Calculated properties

r2SCAN+D3(BJ) gives ordered GaSe0.5S0.5 (R3m, #160) an orientationally averaged effective hole mass (harmonic average) of 0.397 m_0.
DFT (PBE) predicts that ordered GeS0.5Te0.5 (Cm, #8) (remark: doubtful) has an orientationally averaged effective hole mass (harmonic average) of 0.084 m_0.
revPBE+D3(BJ) gives AlB5N6 (R32, #155) an orientationally averaged effective hole mass (harmonic average) of 1.002 m_0.
DFT (LDA) gives Cd2Mg3S3Se2 (R3m, #160) an orientationally averaged effective hole mass (harmonic average) of 0.455 m_0.
PW91 predicts that LiAgTaNbO6 (R3, #146) (remark: doubtful) has an orientationally averaged effective hole mass (harmonic average) of 1.917 m_0.
DFT (PBE) gives Zr2SnHfO8 (I-42m, #121) an orientationally averaged effective hole mass (harmonic average) of 1.600 m_0.
PBE+D4 predicts that Mg5ZnS6 (Cmmm, #65) has an orientationally averaged effective hole mass (harmonic average) of 0.538 m_0.
DFT (PBEsol) gives Li2HCl (P4/mbm, #127) an orientationally averaged effective hole mass (harmonic average) of 0.702 m_0.